Simulation summary

reaction Rh(CH2CHCHCH2)(Cp)* → Rh(CH2CHCHCH)(Cp)* + H* on Rh(111) precovered with 10.2 O per nm², supercell area of 1.57 nm²
functional: rev-vdW-DF2
remark: this method missed its lab check on clean surfaces' barriers; any barrier to entering the layer is left out
transition-state energy referenced to the vapor-phase reactant: -0.13 eV

the reaction CH3CH2I* → C2H5* + I* on Ir(111) precovered with 1.9 (MeCp) per nm², 1.61 nm² cell
functional: r²SCAN+rVV10//rev-vdW-DF2
remark: the same calculation in rev-vdW-DF2 missed its lab check on clean surfaces' barriers; any barrier to entering the layer is left out; further bonds break past the saddle
transition-state energy referenced to the vapor-phase reactant: -0.75 eV

the reaction Mo(acac)3* → Mo(CH3C(O)CC(CH3)O)(acac)2* + H* on Mo(110) precovered with 14.3 Zn per nm², 1.75 nm² cell, acac: acetylacetonate
functional: RPBE//rev-vdW-DF2
transition-state energy referenced to the vapor-phase reactant: 3.87 eV

(CH₃)₂NNH₂* → N(CH₃)₂* + NH₂* elementary step on ruthenium (0001) with 1.9 1,3-cyclohexadiene molecules per square nanometre, 1.59 nm² cell, chd: 1,3-cyclohexadiene
functional: optB88-vdW//rev-vdW-DF2
remark: the same calculation in rev-vdW-DF2 missed its lab check on clean surfaces' barriers; any barrier to entering the layer is left out
transition-state energy referenced to the vapor-phase reactant: -1.17 eV